[DFT-LDA] Ti2Mo3 (C2/m), (100) surface, 6.3 Å film: density of states within about 0.2 eV of the Fermi level = 1.298 states/eV per atom